DFT results

DFT-PBEsol run on Sc4Te3Se (Cmmm), Imma order with 42% unlike pairs finished: density of states within about 0.4 eV of the Fermi energy = 0.611 states/eV per atom, total energy with respect to the Cmmm-ordered phase = 0.000 meV per atom
PET-OMat-S (machine-learned potential) run on Mg2Be3SSe4 (R3m) finished: elastic modulus C44 = 12.58 GPa, Poisson's ratio (Hill) = 0.322, longitudinal wave speed cL in a polycrystal = 5.104 km s⁻¹, transverse sound velocity vt of the polycrystalline aggregate = 2.615 km s⁻¹, Debye temperature from elastic constants = 319.8 K
rVV10 run on C8H14O4 (#1), -0.5% biaxial strain in the (010) plane finished: strain energy = 0.045 meV per atom, avg. in-plane stress (+ = tension) = -0.155 GPa
DFT-r2SCAN run on Ti2MnIr2CoAl2 (P-4m2) (remark: doubtful: the run may have ended in a false, metastable or unconverged electronic or spin state; without LO-TO splitting) finished: ω_max(Γ) = 364 cm⁻¹